Simulation summary

crystal, space group, method, energy of formation [eV/atom]
Mo2YTlO8, #164, DFT (r2SCAN), -2.4
GaCaAs, #63, DFT (r2SCAN), -1.0
Sc2Pd4Au3, C2/m, DFT (r2SCAN), -0.7
Ni12Yb2P7, #174, DFT (r2SCAN), -0.8
Na3Tl3CaI8, R-3m, r2SCAN+rVV10, -1.2
NiMg4, #87, DFT (r2SCAN), -0.1
Mn7Ca2P4, #31, DFT (r2SCAN), -0.7
CaMgIr, Pnma, DFT (r2SCAN), -0.4
Pd4MoV, #47, DFT (r2SCAN), -0.2
Pt4ScSr2Si3, #115, DFT (r2SCAN), -1.0
Sn2InZn2, #127, DFT (r2SCAN), 0.2
AlZn2Pt3, #65, DFT (r2SCAN), -0.8
In2Sr3GeSi, #44, DFT (r2SCAN), -0.6
Au4PdZr, #12, DFT (r2SCAN), -0.4
ZnRh2Ti, #123, DFT (r2SCAN), -0.8
NbIn2Cl6, #14, r2SCAN+rVV10, -1.4